DFT results

Calculations on a neutral Co-on-Pt antisite defect (next to 2 Co, 2 Pt and 6 Si) in CoPt2NiSi4 [Pm, #6] (32-atom supercell, elemental reference states) with DFT (PBEsol) yield an energy of formation of 0.38 eV. Calculations on a neutral Si vacancy defect (site 1 of 10) in Ge2Si5 [P1, #1] (Si-rich limit, 28-atom supercell) with DFT (PBEsol) yield an energy of formation of 2.96 eV. With PBE+D3(BJ), we obtain for a neutral Sb-on-Se antisite defect (6-fold site) in BiSb3Se2Te4 [Cm, #8] (30-atom supercell, elemental reference states) an energy of formation of 1.37 eV. With PET-OMAD-S (machine-learned potential), we obtain for a neutral Sb vacancy in rock-salt YSb [Fm-3m] (32-atom cell, Y-rich) an energy of formation of 0.82 eV. Calculations on a neutral B interstitial in Ru [Fm-3m] (36-atom cell, from the pure elements) with PET-OMAD-S (machine-learned potential) yield an energy of formation of -0.08 eV. Calculations on a neutral C interstitial defect in IrAl [P3m1, #156] (in-plane strain: -3% biaxial, plane: (0001), cell size: 32 atoms, μ_Al at the Al-rich limit) with r2SCAN meta-GGA (remark: doubtful: it includes the strain energy of another functional's geometry) yield an energy of formation of 1.58 eV. Calculations on a neutral C-on-Al antisite defect in antiperovskite Sc3AlC (40-atom supercell, elemental reference states) with DFT (PBE) yield an energy of formation of 3.30 eV. With MACE-MPA-0 (machine-learned potential), we obtain for a neutral Si-on-S antisite defect in zirconium silicon sulfide [Cmme, #67] (referenced to the elemental phases, 24 atoms per supercell, biaxial ε_∥ = +1.6% in (110)) an energy of formation of 2.56 eV. Calculations on a neutral In-on-Ga antisite defect (site 2 of 3) in InGa3Al2P6 [P3m1, #156] (36-atom supercell, elemental reference states) with PBEsol+D3 (remark: doubtful: it includes the strain energy of another functional's geometry) yield an energy of formation of 0.29 eV. Calculations on a neutral N vacancy defect in wurtzite gallium nitride (Ga-rich limit, 36-atom supercell) with DFT (PBEsol) yield an energy of formation of 2.74 eV. Calculations on a neutral Sn vacancy defect in TiSnS4 [P-3m1, #164] (24-atom supercell, elemental reference states) with SevenNet-l3i5 (machine-learned potential) (remark: doubtful: it includes the strain energy of another functional's geometry) yield an energy of formation of 3.08 eV. With DFT (PBE), we obtain for a neutral Cd-on-Sn antisite (site 1 of 2) in Cu2Cd3Sn3O8 [C2] (32-atom cell, from the pure elements) (remark: doubtful: it includes the strain energy of another functional's geometry) an energy of formation of 1.37 eV. With MACE-MPA-0 (machine-learned potential), we obtain for a neutral S vacancy defect (site 1 of 5) in Cu6SeS5 [P3m1, #156] (36-atom supercell, elemental reference states) an energy of formation of 1.29 eV. Calculations on a neutral C vacancy defect (site 1 of 2) in Si6C5Ge [P31m, #157] (36-atom supercell, elemental reference states) with DFT (PBE) yield an energy of formation of 3.83 eV. Calculations on a neutral Ru vacancy defect in V2MoRu [Fm-3m, #225] (32-atom supercell, elemental reference states) with PET-MAD-S 1.6 (machine-learned potential) yield an energy of formation of 3.73 eV. Calculations on a neutral P-on-Ga antisite defect (site 5 of 5) in Ga5PAs4 [Cm, #8] (30-atom supercell, elemental reference states) with PBE+D3(BJ) (remark: doubtful: it includes the strain energy of another functional's geometry) yield an energy of formation of 2.37 eV. Calculations on a neutral Rh vacancy defect in ZnCdRh4O8 [F-43m, #216] (28-atom supercell, elemental reference states) with DFT (PBEsol) (remark: doubtful) yield an energy of formation of 1.23 eV. Calculations on a neutral C vacancy defect (next to 6 Zr) in Zr3TiC4 [Pm-3m, #221] (32-atom supercell, elemental reference states) with DFT-LDA (remark: doubtful: it includes the strain energy of another functional's geometry) yield an energy of formation of 1.25 eV. With MACE-MPA-0 (machine-learned potential), we obtain for a neutral In-on-Al antisite (site 4 of 6) in InAl6P7 [Cm] (42-atom cell, from the pure elements) an energy of formation of 0.92 eV. Calculations on a neutral Si vacancy defect (next to 3 As and 1 P) in Be2Si2As3P [Pm, #6] (32-atom supercell, elemental reference states) with DFT (PBEsol) yield an energy of formation of 2.40 eV. With DFT (PBEsol), we obtain for a neutral O vacancy (site 5 of 5) in Ba3AlNbO7 [I4mm] (24-atom cell, from the pure elements) an energy of formation of 5.41 eV. With MACE-MPA-0+D3(BJ) (machine-learned potential), we obtain for a neutral Te-on-Se antisite in a sheet of Al2TeSe (36-atom cell, from the pure elements) an energy of formation of 0.57 eV. Calculations on a neutral F interstitial defect in 2H-tungsten diselenide [P63/mmc, #194] (Se-rich limit, 24-atom supercell) with PBE+D3(BJ) yield an energy of formation of 0.11 eV. With DFT (PBE), we obtain for a neutral Cu vacancy defect in Cu2Al3 [P-3m1, #164] (Cu-rich limit, 30-atom supercell) an energy of formation of 0.59 eV. Calculations on a neutral Se-on-Te antisite defect (site 3 of 4) in Ga4Te2SeS [P3m1, #156] (48-atom supercell, elemental reference states) with PET-OMat-S+D3(BJ) (machine-learned potential) yield an energy of formation of -0.65 eV. Calculations on a neutral S vacancy defect in Ga2S2Te [I41md, #109] (30-atom supercell, elemental reference states) with DFT (PBE) yield an energy of formation of 2.10 eV. With r2SCAN meta-GGA, we obtain for a neutral Co vacancy defect (next to 9 Co and 3 Fe) in FeCo2Ni [P3m1, #156] (36-atom supercell, elemental reference states) an energy of formation of 2.01 eV. Calculations on a neutral C vacancy defect (site 2 of 3) in SnSi4C3Ge2 [P3m1, #156] (30-atom supercell, elemental reference states) with WC (remark: doubtful: it includes the strain energy of another functional's geometry) yield an energy of formation of 0.36 eV. With SevenNet-l3i5 (machine-learned potential), we obtain for a neutral N interstitial defect in TiTaNbC3 [P3m1, #156] (24-atom supercell, elemental reference states) an energy of formation of 2.71 eV. Calculations on a neutral Ta vacancy (site 3 of 3) in ZrTa2C3 [P2/m] (24-atom cell, from the pure elements) with SevenNet-l3i5 (machine-learned potential) yield an energy of formation of 5.40 eV. With MACE-MPA-0 (machine-learned potential), we obtain for a neutral S vacancy defect in a sheet of In2SeS (36-atom supercell, elemental reference states) an energy of formation of 2.42 eV. With SevenNet-0 (machine-learned potential), we obtain for a neutral Al vacancy defect (site 2 of 2) in D022 vanadium trialuminide [I4/mmm, #139] (V-rich limit, 36-atom supercell) an energy of formation of 1.00 eV.